Relaxed structures from a DFT study of a Ge dangling bond (backed by three Ge) near the interface of HfO2 on Ge(001)

They can include metastable forms and reference structures, such as a clean host or a free molecule. Learned potentials proposed many of the starting structures, and made any amorphous part.

A reaction's end (Ge88H4Hf37O86), relaxed in HSE06:
215
Lattice="11.3521 0 0 0 11.3521 0 -0.0988 -0.4446 27.7928" pbc="T T T"
Ge 11.074 8.836 0.42
Ge 0.421 2.475 0.495
Ge 8.188 5.54 0.521
Ge 5.888 7.973 0.492
Ge 2.711 0.056 0.603
Ge 8.759 0.012 0.654
Ge 5.136 3.258 0.678
Ge 3.33 5.036 0.679
Ge 9.846 7.051 1.666
Ge 7.098 9.817 1.713
Ge 4.232 1.39 1.949
Ge 10.113 1.422 2.048
Ge 1.5 4.108 1.973
Ge 6.967 4.123 2.046
Ge 4.243 6.918 1.961
Ge 1.318 9.918 1.951
Ge 11.309 5.629 3.155
Ge 8.502 8.433 3.239
Ge 5.69 11.236 3.21
Ge 2.789 8.429 3.258
Ge 8.525 2.765 3.353
Ge 2.811 2.688 3.466
Ge 5.67 5.615 3.473
Ge 0.025 11.278 3.496
Ge 7.104 1.273 4.695
Ge 9.934 4.247 4.713
Ge 1.378 6.987 4.664
Ge 4.248 9.854 4.68
Ge 4.241 4.148 4.811
Ge 7.111 7.072 4.774
Ge 9.889 9.814 4.754
Ge 1.426 1.327 4.907
Ge 5.699 2.708 6.142
Ge 2.793 5.594 6.133
Ge -0.016 8.391 6.126
Ge 11.322 2.805 6.189
Ge 8.523 5.639 6.171
Ge 5.655 8.464 6.157
Ge 2.877 11.234 6.213
Ge 8.489 11.249 6.158
Ge 7.097 4.165 7.546
Ge 4.21 7.018 7.546
Ge 4.299 1.325 7.609
Ge 9.895 1.343 7.571
Ge 1.416 4.205 7.6
Ge 9.943 7.022 7.614
Ge 1.403 9.799 7.559
Ge 7.084 9.862 7.595
Ge -0.02 -0.11 8.949
Ge 5.635 5.579 8.937
Ge 5.695 -0.093 9.034
Ge 2.853 2.767 8.985
Ge 8.509 2.783 8.998
Ge 0.004 5.602 9.025
Ge 2.793 8.397 9.004
Ge 8.529 8.471 9.01
Ge 1.406 1.312 10.329
Ge 7.066 7.011 10.319
Ge 7.115 1.353 10.42
Ge 4.237 4.205 10.438
Ge 9.969 4.163 10.429
Ge 4.226 9.823 10.38
Ge 1.368 7.026 10.483
Ge 9.953 9.877 10.482
Ge 2.799 -0.091 11.749
Ge 8.535 5.673 11.728
Ge 0.034 2.671 11.813
Ge 5.675 2.754 11.812
Ge 5.63 8.371 11.754
Ge 8.582 0.022 11.878
Ge 2.745 5.564 11.881
Ge 0 8.461 11.969
Ge 7.28 4.094 13.095
Ge 7.052 9.901 13.059
Ge 4.157 1.362 13.162
Ge 4.199 6.969 13.238
Ge 1.323 4.13 13.303
Ge 9.89 6.998 13.342
Ge 1.478 9.921 13.337
Ge 10.045 1.339 13.417
Ge 5.913 5.635 14.292
Ge 5.503 -0.188 14.422
Ge 10.801 5.083 14.525
Ge 8.188 8.358 14.538
Ge 9.095 3.29 14.572
Ge 3.182 8.726 14.627
Ge 2.613 2.531 14.681
O 6.775 7.213 14.686
Ge 0.264 0.072 14.906
O 4.37 10.002 15.21
O 1.472 1.331 15.512
H 6.322 0.466 15.55
O 5.87 5.186 15.997
H 11.247 5.332 15.954
O 3.513 2.838 16.122
O 2.587 8.443 16.224
O 7.989 8.807 16.24
O 8.636 3.021 16.256
O 10.891 10.765 16.328
O 3 5.621 16.365
O 8.461 5.933 16.67
Hf 6.572 7.106 16.843
O 0.016 7.886 17.006
O 4.963 8.078 17.157
O 4.312 0.536 17.332
Hf 1.817 6.888 17.424
O 8.076 0.488 17.506
O 5.755 3.019 17.506
Hf 7.463 4.173 17.458
Hf 4.012 9.807 17.545
O 2.071 10.639 17.524
Hf 3.956 4.381 17.555
Hf 2.405 1.295 17.719
O 0.244 5.622 17.912
Hf 6.196 1.096 17.964
Hf 0.239 9.687 18.038
O 2.183 3.316 18.112
Hf 9.818 6.693 18.172
Hf 8.159 9.807 18.158
O 6.09 10.282 18.197
O 5.818 5.619 18.345
Hf 9.714 1.532 18.541
O 7.57 7.707 18.518
O 0.476 1.201 18.575
O 9.837 8.601 18.776
O 2.778 5.659 18.896
O 1.845 8.31 18.891
O 9.842 10.877 18.879
O 8.015 2.71 18.961
O 10.434 3.464 18.97
O 8.296 5.25 18.959
Hf 0.883 4.257 19.291
O 3.936 9.866 19.559
O 2.866 1.117 19.752
O 5.728 0.968 19.858
O 4.23 3.759 19.869
Hf 6.756 6.436 19.92
O 0.612 10.214 20.042
O 7.724 10.179 20.132
O 10.217 6.126 20.173
Hf 9.045 4.033 20.461
O 5.951 8.16 20.519
O 10.047 1.372 20.615
Hf 5.718 10.237 20.561
Hf 0.983 0.846 20.657
Hf 2.406 9.098 20.741
O 1.234 2.868 20.826
Hf 3.386 5.433 20.849
Hf 4.413 2.087 20.897
O 1.23 5.436 21.009
Hf 9.534 10.425 20.991
O 7.822 5.438 21.324
O 3.334 7.355 21.338
O 5.35 5.784 21.466
O 10.439 3.918 21.914
Hf 10.971 6.75 21.929
O 9.534 8.595 21.906
O 8.051 3.03 22.047
O 4.172 9.554 22.024
O 2.014 10.838 21.989
O 0.888 8.325 22.123
O 5.425 0.319 22.219
O 10.913 -0.122 22.353
O 8.363 0.16 22.374
Hf 5.154 7.764 22.399
O 3.212 1.747 22.478
O 5.333 3.145 22.497
O 3.031 4.388 22.529
Hf 1.005 3.9 22.62
Hf 9.662 1.866 22.747
O 6.748 9.219 22.736
Hf 6.759 4.505 22.761
Hf 3.645 -0.125 23.29
O 0.344 2.069 23.397
O 9.534 6.451 23.353
O 6.758 6.701 23.368
Hf 0.603 9.881 23.441
O 0.639 5.732 23.516
Hf 8.382 8.211 23.644
Hf 6.792 -0.195 23.74
Hf 3.85 3.21 23.97
O 4.603 7.501 24.332
O 2.44 9.864 24.296
O 9.535 3.411 24.426
O 10.335 9.071 24.431
O 9.317 0.991 24.626
O 4.997 10.437 24.619
O 1.867 3.703 24.663
O 7.377 4.562 24.719
O 6.741 1.614 24.757
O 4.881 4.733 24.77
O 3.101 1.408 24.913
O 7.984 9.899 24.887
O 0.304 -0.141 25.129
Hf 9.359 5.39 25.058
Hf 1.129 1.729 25.231
Hf 6.08 6.31 25.282
Hf 1.444 5.734 25.442
O 8.119 7.012 25.455
Hf 8.27 2.431 25.643
Hf 3.674 8.873 25.561
Hf 9.727 10.635 25.586
O 2.186 7.525 25.691
O 10.992 5.745 26.148
O 11.201 2.462 26.667
O 5.237 7.814 26.655
O 8.623 4.126 26.949
O 2.576 4.961 26.931
H 0.302 8.03 26.901
O 8.515 0.581 26.993
H 5.502 2.412 27.058
O 3.389 9.951 27.243
O 1.572 0.876 27.611
O 6.714 6.077 27.622
O 9.861 9.767 27.586

A reaction's end (Ge88H4Hf37O86), relaxed in HSE06:
215
Lattice="11.3521 0 0 0 11.3521 0 -0.0988 -0.4446 27.7928" pbc="T T T"
Ge 5.262 3.135 0.228
Ge 0.306 2.451 0.524
Ge 5.866 7.947 0.509
Ge 11.124 8.772 0.477
Ge 2.706 0.151 0.591
Ge 3.418 4.924 0.598
Ge 8.153 5.535 0.578
Ge 8.822 11.244 0.706
Ge 9.835 7.035 1.703
Ge 7.075 9.788 1.73
Ge 4.288 1.515 1.86
Ge 1.488 4.138 1.895
Ge 4.202 6.858 1.937
Ge 1.343 9.951 1.945
Ge 6.839 4.035 1.967
Ge 10.084 1.367 2.116
Ge 11.309 5.614 3.155
Ge 2.802 8.43 3.239
Ge 5.647 11.268 3.161
Ge 8.471 2.781 3.322
Ge 8.49 8.424 3.258
Ge 2.789 2.695 3.401
Ge 5.66 5.588 3.442
Ge 0.044 11.255 3.536
Ge 1.373 6.994 4.648
Ge 7.078 1.27 4.673
Ge 9.918 4.229 4.693
Ge 4.25 9.86 4.66
Ge 4.21 4.146 4.78
Ge 7.091 7.045 4.763
Ge 9.876 9.805 4.767
Ge 1.443 1.343 4.896
Ge 8.47 -0.098 6.147
Ge 5.67 2.706 6.119
Ge 2.783 5.597 6.119
Ge 11.328 8.38 6.125
Ge 5.648 8.462 6.141
Ge 11.313 2.8 6.176
Ge 8.513 5.626 6.159
Ge 2.878 11.234 6.201
Ge 7.077 4.157 7.53
Ge 4.2 7.02 7.534
Ge 1.396 9.801 7.547
Ge 4.292 1.323 7.605
Ge 9.883 1.342 7.56
Ge 1.404 4.207 7.588
Ge 9.931 7.01 7.608
Ge 7.075 9.857 7.585
Ge -0.031 -0.112 8.938
Ge 5.627 5.578 8.926
Ge 5.69 -0.095 9.028
Ge 2.842 2.767 8.975
Ge 8.495 2.782 8.987
Ge -0.006 5.597 9.021
Ge 2.785 8.398 8.994
Ge 8.518 8.466 9.003
Ge 1.393 1.313 10.321
Ge 7.056 7.005 10.316
Ge 7.109 1.351 10.416
Ge 4.23 4.205 10.431
Ge 9.955 4.161 10.422
Ge 4.22 9.822 10.372
Ge 1.361 7.025 10.474
Ge 9.944 9.875 10.474
Ge 2.793 -0.088 11.738
Ge 8.523 5.666 11.73
Ge 0.021 2.672 11.807
Ge 5.673 2.756 11.811
Ge 5.62 8.37 11.751
Ge 8.574 0.02 11.877
Ge 2.739 5.565 11.875
Ge -0.008 8.459 11.96
Ge 7.275 4.09 13.114
Ge 7.043 9.898 13.058
Ge 4.151 1.363 13.156
Ge 4.189 6.971 13.239
Ge 1.316 4.129 13.297
Ge 9.884 6.997 13.335
Ge 1.474 9.92 13.321
Ge 10.036 1.342 13.416
Ge 5.903 5.638 14.299
Ge 5.49 -0.192 14.418
Ge 10.8 5.088 14.525
Ge 8.185 8.358 14.537
Ge 9.097 3.289 14.595
Ge 3.165 8.725 14.63
Ge 2.61 2.533 14.676
O 6.773 7.21 14.702
Ge 0.266 0.073 14.883
O 4.353 10.002 15.215
O 1.474 1.327 15.51
H 6.304 0.463 15.551
O 5.854 5.195 16.012
H 11.245 5.353 15.951
O 3.485 2.843 16.138
O 2.566 8.452 16.233
O 7.992 8.805 16.247
O 8.662 3.024 16.294
O 10.901 10.751 16.303
O 2.98 5.632 16.375
O 8.447 5.932 16.695
Hf 6.567 7.111 16.851
O -0.02 7.891 17.031
O 4.959 8.088 17.164
O 4.306 0.537 17.325
Hf 1.797 6.894 17.436
O 8.054 0.501 17.494
O 5.745 3.031 17.513
Hf 7.461 4.182 17.47
Hf 3.998 9.813 17.539
O 2.061 10.655 17.548
Hf 3.949 4.402 17.559
Hf 2.402 1.318 17.699
O 0.227 5.635 17.943
Hf 6.181 1.107 17.956
Hf 0.226 9.699 18.022
O 2.187 3.334 18.137
Hf 8.152 9.818 18.147
Hf 9.796 6.71 18.21
O 6.089 10.287 18.215
O 5.804 5.631 18.36
Hf 9.699 1.555 18.521
O 7.579 7.706 18.529
O 0.476 1.235 18.568
O 9.833 8.62 18.846
O 9.851 10.894 18.802
O 2.776 5.68 18.906
O 1.831 8.329 18.894
O 7.999 2.71 18.983
O 10.413 3.474 18.995
O 8.281 5.246 18.984
Hf 0.864 4.256 19.303
O 3.942 9.872 19.554
O 2.869 1.138 19.746
O 5.721 0.98 19.852
O 4.229 3.778 19.903
Hf 6.748 6.435 19.934
O 0.551 10.223 20.052
O 7.755 10.207 20.124
O 10.194 6.124 20.2
Hf 9.012 4.014 20.491
O 5.973 8.175 20.529
Hf 5.739 10.254 20.541
Hf 0.991 0.864 20.635
O 10.038 1.349 20.595
Hf 2.408 9.116 20.728
Hf 4.416 2.097 20.905
O 1.219 2.874 20.851
Hf 3.366 5.447 20.858
Hf 9.605 10.399 20.922
O 1.21 5.439 21.015
O 7.793 5.417 21.341
O 3.327 7.378 21.333
O 5.327 5.8 21.488
O 10.416 3.869 21.934
Hf 10.982 6.769 21.93
O 9.555 8.589 21.886
O 4.192 9.584 22.01
O 2.027 10.853 21.96
O 8.038 3.018 22.114
O 0.907 8.339 22.111
O 5.452 0.349 22.221
O 10.919 -0.12 22.341
O 8.381 0.153 22.364
Hf 5.138 7.785 22.392
O 3.208 1.763 22.482
O 5.328 3.125 22.547
O 2.992 4.407 22.545
Hf 0.965 3.892 22.649
Hf 9.661 1.823 22.744
O 6.757 9.276 22.72
Hf 6.732 4.524 22.805
Hf 3.671 -0.105 23.276
O 9.538 6.45 23.34
O 6.77 6.784 23.339
O 0.342 2.048 23.438
Hf 0.634 9.894 23.422
O 0.632 5.737 23.518
Hf 8.402 8.207 23.613
Hf 6.839 -0.261 23.697
Hf 3.813 3.259 23.968
O 4.622 7.557 24.33
O 2.478 9.874 24.26
O 10.385 9.035 24.408
O 9.588 3.422 24.507
O 9.361 0.924 24.616
O 5.037 10.52 24.625
O 1.821 3.698 24.701
O 7.397 4.709 24.697
O 4.914 4.781 24.682
O 3.089 1.422 24.914
O 8.023 9.877 24.87
O 0.339 -0.169 25.134
O 6.903 1.564 25.067
Hf 9.347 5.438 25.07
Hf 1.133 1.703 25.269
Hf 6.111 6.367 25.274
O 8.143 7.087 25.444
Hf 1.443 5.758 25.454
Hf 3.662 8.89 25.583
Hf 9.776 10.55 25.6
H 6.154 1.611 25.678
O 2.184 7.558 25.68
Hf 8.748 2.364 25.923
O 10.996 5.745 26.161
O 10.9 2.291 26.671
O 5.224 7.84 26.67
O 2.587 4.999 26.907
O 8.639 0.475 27.042
O 8.672 4.167 26.983
H 0.375 7.953 26.977
O 3.319 10.034 27.192
O 1.517 0.966 27.554
O 6.738 6.101 27.591
O 9.903 9.671 27.593
